{"formula": "CaCoSn", "sg": "#129", "xc": "PBEsol", "aggregate shear-wave velocity VS [km/s]": 2.296, "Debye temperature from elastic constants [K]": 273.7}